## amorphous indium gallium oxide with an atomic In:Ga ratio of 1:1, O atom (neighbours Ga at 1.83 Å (which has 4 O), Ga at 2.01 Å (6 O), In at 2.11 Å (5 O)), quenched structure 5, no defects, broadening of 1 eV, energy axis shifted so the ZnO peak matches experiment
LAK with a full core hole on r2SCAN geometries results
remark: not checked against measurements; a learned potential made the glass
peak cross-section of the O K-edge absorption (1st of 5 peaks): 0.78 Mb
peak cross-section of the O K-edge absorption (2nd of 5 peaks): 0.82 Mb
peak cross-section of the O K-edge absorption (3rd of 5 peaks): 0.87 Mb
peak cross-section of the O K-edge absorption (4th of 5 peaks): 0.69 Mb
peak cross-section of the O K-edge absorption (5th of 5 peaks): 0.52 Mb

## fluorinated monoclinic HfO2(001), with 7.6 bridging F per nm², Br atom (bonded to Hf of the surface) of reacted HBr (split into Br (on Hf) and H (on O)), coverage 0.95 per nm²
r2SCAN on r2SCAN+rVV10 geometries results
remark: one of several forms of this termination; the surface is metastable, as it has a lower form; other products may be lower
Bader charge of Br (ground state): -0.63 e
Bader charge of Br (with the core hole, counting its charge): 0.11 e
adsorbate's gain of Bader electrons with the core hole (which overstates the charge transfer): 0.26

## amorphous gallium zinc oxide with an atomic Ga:Zn ratio of 1:5, 12 O atoms (those within 4 Å of the defect) at interstitial H (charge -1; as H on metal; nearest metals Zn at 1.8 Å, Zn at 1.8 Å, Zn at 2.6 Å, Zn at 2.8 Å and Zn at 2.8 Å)
r2SCAN results
remark: not checked against measurements; a learned potential made the glass; usually not the lowest form at this charge; without the cell's charged background, about 0.2 eV higher per unit of positive charge
mean initial-state O 1s binding-energy shift (relative to the same atoms without the defect): -0.18 eV

## NbAl3 [I4/mmm], B_i center, most stable position, B coordination: 4 Al + 2 Nb, B precursor: B2H6, by-product: H2
PBEsol on rescaled r2SCAN geometries results
remark: not checked against measurements
solution energy (without zero-point energy): 1.62 eV
solution energy (with zero-point energy from r2SCAN): 1.32 eV

## F-43m phase of GaP with O-for-P substitution at 6.25% of the P positions (doping level 1.5×10²¹ cm⁻³), periodic doping, neutral charge state, lattice vectors held at pristine r2SCAN values, -43m symmetry at the dopant
r2SCAN results
remark: not checked against measurements
mean nearest-neighbor distance of O: 2.150 Å
displacement of O from the lattice site: 0.00 Å
mean nearest-neighbor distance of the replaced atom in the undoped host: 2.361 Å

## gas-phase silylation Co(acac)2 + Si2H6 → Co(SiH3)(acac) + SiH3OC(CH3)(CHC(CH3)(O)), acac: acetylacetonate
r2SCAN-D4//ωB97X-D3(BJ) results
remark: not checked against measurements
reaction enthalpy at 298 K: 135.6 kJ/mol

## amorphous gallium zinc oxide with an atomic Ga:Zn ratio of 5:1, Ga atom (bonded to 4 O at 1.85 to 1.95 Å), non-defective cell, melt-quench realization 5
HSE06 on r2SCAN geometries results
remark: such values missed their lab check; a learned potential made the glass
quadrupole coupling C_Q of ⁷¹Ga: 30.4 MHz

## heavily Bi-doped Si3Ge (P-4m2) with 0.521% substitution on the Si sublattice (1.9×10²⁰ cm⁻³), ordered alloy, neutral dopants (periodic supercell), site neighbored by 2 Si and 2 Ge, pristine r2SCAN lattice, site symmetry mm2, spin-orbit coupling excluded
r2SCAN results
remark: not checked against measurements; another form is close in energy, and other methods may prefer it
number of free electrons per dopant: 1

## zinc-blende InAs [F-43m], Pb_In center, net charge +1 per defect, number density 1 x 10^20/cm^3, scattering by free charge carriers excluded
PBEsol (partly with r2SCAN force constants) + T-matrix and Boltzmann transport results
remark: the same calculation in r2SCAN missed its lab check on dopants that give free carriers; the defect's scattering is probably a little low; the host's gap nearly or wholly closes in this functional
mean phonon-defect scattering rate (0.5 THz): 0.058 ns⁻¹
mean phonon-defect scattering rate (1 THz): 2.9 ns⁻¹
mean phonon-defect scattering rate (1.5 THz): 29 ns⁻¹
mean phonon-defect scattering rate (2 THz): 14 ns⁻¹

## bare Cu(110) surface, ordered monolayer of the amine C4H11N (R-NH2 → RNH2*, R = butyl), molecules packed at 5.58 per nm², 1 to a cell
BEEF-vdW on rev-vdW-DF2 geometries results
remark: this kind of calculation missed its lab check; such changes were mostly too negative; a thicker slab binds a little more weakly
change in work function on coating: -2.65 eV

## layered hexagonal (held flat) GaN with Ca on 25% of the cation sites and Sn on 25% of the cation sites, stress-free, one quasi-random Ga24Ca12Sn12N48 cell
r2SCAN results
remark: not checked against measurements
energy relative to the wurtzite phase: 241.1 meV per formula unit

## near-interface V_In at the cation-terminated In0.5Ga0.5As(001)/Al2O3 interface, 9.3 Å into the In0.5Ga0.5As from interface 2, the lower cation-terminated (001) face of In0.5Ga0.5As against Al2O3, at a site bonded to 4 As
TASK results
remark: one site in one model; a metastable level in HSE06; the defect moves or rebonds away from this site; not converged with the cell's size; the same calculation in HSE06 missed its lab check
transition level above valence band of In0.5Ga0.5As (+1/0): 0.60 eV

## non-crystalline In–Ga–Zn oxide with [In]:[Ga]:[Zn] = 4:1:1, Ga atom (bonded to 5 O; 3.77 Å from the defect) at an O vacancy with one H 3.7 Å away (charge -1; as H on metal; the missing O was bonded to 4 In; the metals nearest to the vacant site are Ga at 1.7 Å, In at 1.7 Å, In at 1.8 Å, In at 3.2 Å and Zn at 3.6 Å)
HSE06 on r2SCAN geometries results
remark: such values missed their lab check; a learned potential made the glass; it may ionize in a larger cell; metals trap two of the electrons, and in HSE06 such forms are almost never as stable as charge +1
quadrupole coupling C_Q of ⁷¹Ga: -15.6 MHz

## ordered Hf0.5Zr0.5O2 [Pc], Y_Zr–Ga_Hf pair, polar orthorhombic phase, Hf and Zr in alternate (001) planes, charge 0, atom: O with 1 O at 1.50 Å, 1 Ga at 1.94 Å and 1 Zr at 2.32 Å, 1.9 Å from the defect
HSE06 ΔSCF on r2SCAN geometries results
remark: such values missed their lab check
core-level O 1s binding-energy shift (relative to the same site in the perfect crystal): 2.81 eV
core-level O 1s binding-energy shift (relative to the mean over O's sites in the perfect crystal): 2.57 eV

## MoSi2 [I4/mmm], suspended (101)-oriented film, 0.59 nm in thickness,, 6 atomic layers thick, terminated on each side by Si 0.99 Å above the next Mo plane before relaxation, ordered top-side N adsorption at 7.4×10¹⁴ atoms/cm²
r2SCAN results
remark: partly reconstructed from the ideal cut; magnetic here, unlike the bulk, perhaps spuriously
relaxed interlayer spacing (layers 1 and 2 from the top): 1.257 Å
relaxed interlayer spacing (layers 2 and 3 from the top): 1.142 Å
relaxed interlayer spacing (layers 3 and 4 from the top): 0.759 Å

## amorphous indium gallium oxide with an atomic In:Ga ratio of 3:1, In atom (bonded to 5 O at 2.07 to 2.36 Å), non-defective cell, melt-quench realization 5
r2SCAN results
remark: such values missed their lab check, which had only other elements; a learned potential made the glass
quadrupole coupling C_Q of ¹¹⁵In: 260 MHz
field-gradient asymmetry η: 0.89

## Al(N(CH3)2)2(dmap) adsorbed on Al/Cu-terminated η2-CuAl(001) (axes b < c < a), dmap: 1-dimethylamino-2-propoxide
r2SCAN+rVV10//rev-vdW-DF2 results
remark: the same calculation in rev-vdW-DF2 missed its lab check on binding energies
harmonic free energy of adsorption at 10 Pa (200 °C): -1.92 eV
harmonic free energy of adsorption at 10 Pa (300 °C): -1.55 eV
harmonic free energy of adsorption at 10 Pa (400 °C): -1.19 eV

## step in which adsorbed cyclo[C(CH3)(SiI2)CHCHCHCH] gives up I to the Si-terminated ZrSi2(021) surface (axes c < a < b), leaving cyclo[C(CH3)(SiI)CHCHCHCH]*
rev-vdW-DF2 results
remark: not checked against measurements
reaction energy (each species adsorbed separately): -1.05 eV

## gas-phase dissociation Ru(vtms)(CO)3⁺ → Ru(CO)3⁺ + SiMe3(vinyl), vtms: vinyltrimethylsilane
ωB97M-V//ωB97X-D3(BJ) results
remark: not checked against measurements; far from the other functionals
dissociation energy at 0 K: 2.09 eV

## Pd2Al3 [P-3m1], D5₁₃, tension along [2-1-10] with the transverse and shear stresses relaxed to zero
PBEsol results
remark: past the first instability in r2SCAN
true tensile stress (at 15% tensile strain): 19.2 GPa
true tensile stress (at 17.5% tensile strain): 20.2 GPa
true tensile stress (at 20% tensile strain): 20.7 GPa
true tensile stress (at 22.5% tensile strain): 20.8 GPa
true tensile stress (at 25% tensile strain): 20.6 GPa
true tensile stress (at 27.5% tensile strain): 20.2 GPa

## Ru2Al3 [I4/mmm], Mg_Ru center
optB86b-vdW on r2SCAN geometries results
remark: not checked against measurements
solution energy (against bulk Mg and bulk Ru): 1.93 eV

## Ta2C [P-3m1], interstitial fluorine (F_i) diffusion, slowest axis ∥ [001]
r2SCAN+rVV10 + harmonic transition-state theory on rescaled r2SCAN geometries and vibrations results
remark: not checked against measurements; one saddle of the network is mostly a move of host atoms, with an assumed prefactor
log10 of the diffusivity in m²/s (100 °C): -76.9
log10 of the diffusivity in m²/s (400 °C): -44.9
log10 of the diffusivity in m²/s (800 °C): -30.1
activation energy of diffusion (Arrhenius slope at 400 °C): 5.32 eV
log10 of the diffusion prefactor D0 in m²/s (400 °C): -5.1

## perovskite-phase CaTiO3 with Nd occupying 1 of the Ca sites and Al occupying 1 of the Ti sites in 8 formula units, single SQS, zero stress, space group P1, pseudocubic axes with a ≤ b ≤ c
PBEsol on r2SCAN+rVV10 geometries results
remark: not checked against measurements
mean Born effective charge of Ti along a: 6.64 e
mean Born effective charge of Ti along b: 6.66 e
mean Born effective charge of Ti along c: 6.55 e
mean Born effective charge of Al along a: 3.93 e
mean Born effective charge of Al along b: 3.92 e
mean Born effective charge of Al along c: 3.89 e

## SiH2Cl2 adsorbed on TiN(111) with F occupying all sites of the next N layer, non-dissociative adsorption, θ = 1.08 nm⁻²
r2SCAN+rVV10 results
remark: an idealized termination
shortest nonbonded distance from adsorbate Cl to surface Ti: 4.08 Å
largest change in Si-Cl bond length on adsorption: 0.002 Å
largest change in Si-H bond length on adsorption: 0.000 Å